DFT results

Calculations on a free-standing (100) slab of monoclinic (P21/c) HfO2 with 6 cation layers (adsorbate density 2 HCl/27 Å² on each face) with r2SCAN+rVV10 (remark: not checked against measurements; sensitive to the arrangement of H) yield a magnitude of the difference between its faces' vacuum levels of 0.00 eV and a change in ionisation energy from the bare film (from the bulk band edge, mean of both faces) of 0.68 eV.